Simulation summary

Formula  Space group  System  Method  Calculated energy gap [eV]  experimental value
hcp Ru  P63/mmc  -  r2SCAN+rVV10  0.00  band gap 0 eV (hexagonal, a metal, no gap)
Y₄Ga₂N  -  (001)-oriented film, around 15 Å in thickness, indices relative to the ordered structure's axes  DFT (PBEsol)  0.00  -
BaCu₂HfSe₄  I222, no. 23  -  sX-LDA  2.12  -
MoRh2  Pnma  (100) surface, 9.4 Å film  r2SCAN+D3(BJ)  0.00  bulk MoRh2 (ε, hexagonal, P63/mmc): band gap 0 eV (a metal, no gap)